Calculated properties

According to r2SCAN+rVV10, cesium platinum arsenide (Cs2PtAs) in Amm2 has an energy of formation of -0.53 eV/atom.